Crystal & Space group & Theory & Result \\
\hline
Ba$_{6}$SbSe$_{4}$ & Cmcm, #63 & r²SCAN+rVV10 & avg. Bader charge (Ba) 1.32 e; avg. Bader charge (Sb) -1.92 e; avg. Bader charge (Se) -1.46 e \\
CaPt12B6 & R-3m & r2SCAN & avg. Bader charge (Ca) 1.61 e; avg. Bader charge (Pt) -0.36 e; avg. Bader charge (B) 0.45 e \\